Formula  Space group  System  Method  Remark  Result
orthorhombic ScLiSTe  Pmm2  -3% biaxial strain in the (001) plane, other dimensions held  PET-OMat-S (machine-learned potential)  -  energy difference ΔE with respect to the unstrained lattice 19.49 meV/atom; mean in-plane stress (negative in compression) -4.838 GPa
Co10Pd5Ni  Pm  +2% uniaxial strain along [001]  EAM (force field)  -  energy difference ΔE with respect to the unstrained lattice 2.858 meV/atom; stress along the uniaxial loading direction (positive for tension) 3.665 GPa
tetragonal K2Si2O5  I41/a  +2% biaxial strain in the (110) plane  PET-OMAD-S (machine-learned potential)  -  energy difference ΔE with respect to the unstrained lattice 2.800 meV/atom; mean in-plane stress (negative in compression) 1.356 GPa
cubic K2SiF6  Fm-3m  -1.5% uniaxial strain along [111]  DFT-PBEsol  -  energy difference ΔE with respect to the unstrained lattice 0.263 meV/atom; stress along the uniaxial loading direction (positive for tension) -0.419 GPa
cubic MgCaGe  F-43m  -3% biaxial strain in the (111) plane, other dimensions held  DFT-PBEsol  -  energy difference ΔE with respect to the unstrained lattice 16.68 meV/atom; mean in-plane stress (negative in compression) -3.662 GPa
A15 Mo3Os  Pm-3n  -2.4% biaxial strain in the (001) plane  PET-OMat-S (machine-learned potential)  -  energy difference ΔE with respect to the unstrained lattice 30.52 meV/atom; mean in-plane stress (negative in compression) -13.80 GPa
orthorhombic Al4Cu2NiAg  Pmmm  +4.5% biaxial strain in the (001) plane  DFT-PBE  doubtful  energy difference ΔE with respect to the unstrained lattice 15.45 meV/atom
tetragonal ordered ZnS0.5Se0.5  P-4m2  +0.75% biaxial strain in the (001) plane  DFT-PBEsol  -  energy difference ΔE with respect to the unstrained lattice 0.413 meV/atom; mean in-plane stress (negative in compression) 0.569 GPa
orthorhombic TaBiSr2O6  Amm2  +1.5% shear strain between [001] and [100]  DFT (LDA)  -  energy difference ΔE with respect to the unstrained lattice 0.159 meV/atom; shearing stress (τ) 0.139 GPa
zinc-blende HgSe  F-43m  +4.5% biaxial strain in the (001) plane, other dimensions held  DFT-PBEsol  -  energy difference ΔE with respect to the unstrained lattice 35.03 meV/atom; mean in-plane stress (negative in compression) 3.916 GPa
β-Si3N4  -  +1.2% biaxial strain in the (0001) plane  MACE-MPA-0 (machine-learned potential)  -  energy difference ΔE with respect to the unstrained lattice 4.966 meV/atom; mean in-plane stress (negative in compression) 6.162 GPa
trigonal ordered Mg0.25Zn0.75S0.75Te0.25  P3m1  +3% uniaxial strain along [11-20], other dimensions held  PBE+D3(BJ)  -  energy difference ΔE with respect to the unstrained lattice 5.588 meV/atom; stress along the uniaxial loading direction (positive for tension) 2.637 GPa
In3GaSe4  P3m1  +1% biaxial strain in the (0001) plane  PET-OMAD-S+D3(BJ) (machine-learned potential)  -  energy difference ΔE with respect to the unstrained lattice 1.435 meV/atom; mean in-plane stress (negative in compression) 0.847 GPa
t-Te  -  +1.6% biaxial strain in the (0001) plane  r2SCAN+D3(BJ)-ATM  -  energy difference ΔE with respect to the unstrained lattice 1.157 meV/atom; mean in-plane stress (negative in compression) 0.317 GPa
monoclinic VCa2N3  C2/c  +2.25% biaxial strain in the (001) plane, other dimensions held  DFT-PBEsol  -  energy difference ΔE with respect to the unstrained lattice 9.612 meV/atom; mean in-plane stress (negative in compression) 4.693 GPa
tetragonal TaO2F  P4/mmm  +0.75% uniaxial strain along [110]  DFT-PBEsol  -  energy difference ΔE with respect to the unstrained lattice 0.510 meV/atom; stress along the uniaxial loading direction (positive for tension) 1.571 GPa